Computed values

Compound & Case & Functional & Remark & ¹⁷O quadrupolar coupling constant C_Q [MHz] \\
\hline
amorphous In2O3 (a-In2O3) & O atom (bonded to 4 In; 3.01 Å from the defect) at interstitial H (charge -1; as H on metal; nearest metals In at 1.9 Å, In at 2.0 Å, In at 2.8 Å, In at 3.3 Å and In at 3.6 Å) & LAK on r2SCAN geometries & such values missed their lab check; a learned potential made the glass; usually not the lowest form at this charge & 2.29 \\